Task: estimate the r2SCAN result for NaRe2O7 (#139).
Answer: calculated density 7.06 g/cm^3, decomposition energy (negative if stable) 154 meV/atom, atomization energy per atom 5.35 eV per atom and density of states at the Fermi energy 0.08 per eV per atom